DFT results

compound	symmetry	functional	remark	mixing energy relative to YSi and YGe in the Cmcm structure [meV atom⁻¹]
GeSiY2	Amm2	rev-vdW-DF2	doubtful: it includes the strain energy of another functional's geometry	9.949